Simulation summary

* gas-phase reaction P(OSiMe3)3 → P(OSiMe3)2 + OSiMe3: PBE0-D3(BJ) P-O bond distance to the departing ligand in the reactant complex 1.632 Å, overall Wiberg-Mayer bond order between the leaving ligand and the rest of the complex 0.80, relaxed bond force constant k_relaxed for the bond that dissociates 382 N/m, total Bader charge of the departing ligand in the reactant complex -0.77 e, vertical bond dissociation energy, electronic energy only 452 kJ mol⁻¹
* H-saturated Ge(100)-(2×1) dimer surface, one H per dimer atom, reaction Ge-H* + SiCl4 → Ge-SiCl3* + HCl (ligand exchange on a hydrogen-ended surface), 1.28 nm² cell: transition-state theory on HSE06-D3(BJ)//r2SCAN+rVV10 (remark: not checked against measurements) log10[k(300 °C)/s⁻¹], starting from the adsorbed state -2.3, log10[k(400 °C)/s⁻¹], starting from the adsorbed state 0.0
* dissociative electron attachment to gas-phase Li(OAc) giving OAc⁻ and Li: B2GP-PLYP-D3(BJ)//ωB97X-D3(BJ) (remark: not checked against measurements) reaction threshold energy from thermochemistry at 0 K 1.96 eV
* α-Al2O3 in R-3c, nearest-neighbor C(Al)–C(Al) pair, charge -2, atom: O with 3 Al at 1.74 to 1.82 Å, 2.0 Å from the defect: HSE06 ΔSCF on r2SCAN geometries (remark: such values missed their lab check) O 1s core-level shift relative to the perfect crystal -2.05 eV
* inward diffusion of O at the Si-terminated C54-TiSi2(111) surface, axes a < b < c, the most weakly bound atom of an adsorbed layer of 10.3 O atoms/nm² (7 per cell), with the others left on the surface, from its most stable site on the surface to that up to 2.15 Å deep: RPBE + harmonic transition-state theory on rescaled rev-vdW-DF2 geometries and vibrations (remark: not checked against measurements; the clean surface is partly reconstructed; metastable, as a structure with one of the layer's atoms under the surface lies lower) log₁₀(k/s⁻¹) at 200 °C -19.0, log₁₀(k/s⁻¹) at 300 °C -13.5, log₁₀(k/s⁻¹) at 400 °C -9.6
* bare Cu(111), reaction Ru(EtCp)2 → C14H17Ru* + H* (by C-H scission; Ru(EtCp)2 = bis(ethylcyclopentadienyl)ruthenium) at a full inhibitor layer of butylphosphonic acid (bound by BuPO3H2 → PC4H10O3* + ½ H2; 5.4 per nm²), less one molecule per cell,, 1.48 nm² cell: r2SCAN+rVV10 (remark: not checked against measurements; the inhibitors move aside, over an unknown barrier; the reference layer relaxed to a lower form) E(adsorbed products) − E(separated reactants) 1.75 eV
* second intermediate in the aqueous cleavage of the Ge-O bond of GeCl(OH)2-OGeH3 (a cluster model of GeO2) by HF with H3O⁺, 3 further explicit waters, etchant at 1 mol/L, its parts already together, associative path; at this point: adduct: ωB97M-V/SMD//B3LYP-D4 Wiberg bond index of the Ge–O bond to the leaving group 0.45, charge of the central Ge in Knizia's intrinsic atomic orbital scheme 1.63 e, IAO charge q(O) of the leaving atom -0.77 e, Wiberg index of the Ge–F bond just formed 0.52
* CuCo2S4 in Fd-3m: r2SCAN a-axis lattice constant 9.428 Å; vs measured: a = 9.478 Å (carrollite, powder)